First-principles data

LAK ΔSCF on r2SCAN geometries run on W(110)–amorphous SiO2–W(110) junction with O added at an areal density of 1.8 nm⁻², W atom (bonded to 2 O at 2.10 to 2.18 Å and 8 W at 2.66 to 3.21 Å; bonded to the added O; in the electrode's outer plane) at interstitial O (1.2 Å outside the electrode's outer plane) in a stack (remark: atoms' shifts narrowly missed their lab check; one small model of the interface; the stack has a lower, rebuilt form) finished: W 4f7/2 BE (vs. E_F, calibrated to one measured line) = 31.52 eV, W 4f XPS chemical shift from the mean line of the electrode interior in the defect-free stack = 0.34 eV
r2SCAN ΔSCF on r2SCAN+rVV10 geometries run on bare W(110) slab, W atom (in F3W; bonded to 3 F, and to 2 W of the surface) of the adsorbed product of the step WF4* → WF3* + F* (earlier: WF6 dissociates at its bond to F, then the fragment gives F to the face), θ = 0.88 nm⁻² (remark: its lab check passed, but had no case like this; the product may have lower forms; less sure for a transition metal in a compound) finished: W 4f7/2 binding energy (referenced to the Fermi level, calibrated to one measured line) = 31.97 eV, binding energy offset of the tungsten 4f7/2 photoemission peak from the substrate's own peak = 0.58 eV, ΔBE_initial(W 4f7/2) vs. substrate peak = 0.85 eV, W 4f7/2 XPS shift due to final-state effects, measured from the substrate's own peak = -0.27 eV
PBEsol ΔSCF on r2SCAN geometries run on W/a-Al2O3/W junction with (110)-oriented electrodes, W atom (bonded to 1 O at 2.10 Å and 8 W at 2.62 to 3.15 Å; in the electrode's outer plane) in a stack (remark: atoms' shifts narrowly missed their lab check; one small model of the interface; the stack has a lower, rebuilt form) finished: W 4f7/2 BE (vs. E_F, calibrated to one measured line) = 30.92 eV, E_B(W 4f) − mean E_B(W 4f, electrode interior) = -0.22 eV, initial-state contribution to the W 4f core-level shift relative to the mean line inside the electrode = -0.14 eV, final-state component of the W 4f CLS (vs. mean line in the electrode interior) = -0.08 eV
HSE06 ΔSCF on r2SCAN+rVV10 geometries run on bare GaN(10-10), W atom (in F5W; bonded to 5 F, and to N of the surface) of the adsorbed product of the step WF6 → WF5* + F*, coverage 1.01 per nm² (remark: its lab check passed, but had no case like this; its calibration, in a metal, may not carry over; the product may have lower forms; less sure, as electrons probably drifted into a level that the hole pulls down; functionals disagree widely; less sure for a transition metal in a compound) finished: W 4f7/2 BE (vs. E_vac of the adsorbate-free surface, one-point calibration to experiment) = 41.80 eV
PBEsol ΔSCF on r2SCAN+rVV10 geometries run on bare Co(0001) slab, W atom (in Cl4W; bonded to 4 Cl, and to 5 Co of the surface) of reacted WCl6 (split into Cl4W (on Co) and 2 × Cl (on Co)), θ = 1.19 nm⁻² (remark: its lab check passed, but had no case like this; its calibration, in a metal, may not carry over; other products may be lower; about the mean of a spin-split line; less sure for a transition metal in a compound) finished: W 4f7/2 binding energy (referenced to the Fermi level, calibrated to one measured line) = 32.09 eV
PBEsol ΔSCF on r2SCAN geometries run on W(110)/monoclinic HfO2(010)/W(110) with an excess of 5.6 O atoms nm⁻², W atom (bonded to 10 W at 2.57 to 3.20 Å and 2 Hf at 3.22 to 3.56 Å; 2.0 Å from the defect's centre; in the electrode's outer plane) at an O vacancy (1.9 Å into the monoclinic HfO2(010) from the electrode's outer plane) in a stack (remark: atoms' shifts narrowly missed their lab check; one small model of the interface) finished: W 4f7/2 BE (vs. E_F, calibrated to one measured line) = 30.74 eV, W 4f XPS chemical shift from the mean line of the electrode interior in the defect-free stack = -0.40 eV, ΔE_init(W 4f) relative to the mean binding energy inside the electrode of the defect-free cell = -0.29 eV, final-state contribution to the W 4f core-level shift relative to the mean line inside the electrode without the defect = -0.11 eV